## cubic BN, manganese-for-boron substitution (MnB), charge 0, spin 2, about D2d symmetry, nucleus: B with 4 N at 1.56 Å, 3.62 Å from the atom with the most spin, mean of 6 alike
r2SCAN on HSE06 geometries results
remark: the ground state is unsure
C_Q(¹¹B): -0.05 MHz
Voronoi spin population of the atom: 0.000 electrons

## saddle point for the gas-phase SiCl(CH₃)₃ + HBr → SiBrCl(CH₃)₂ + CH₄ protonolysis reaction, singlet pathway
ωB97X-D3(BJ) results
incipient H–C bond distance: 1.23 Å
MBO(H···C) for the bond being formed: 0.52